Simulation summary

At the r2SCAN level, the (110) surface of AuCuSi (F-43m) (6.1 Å film) shows a density of states within about 0.2 eV of the Fermi level of 0.384 states/eV per atom.

According to PBEsol, HfZr5C3O2 (Cm) has a bulk modulus of 200 GPa.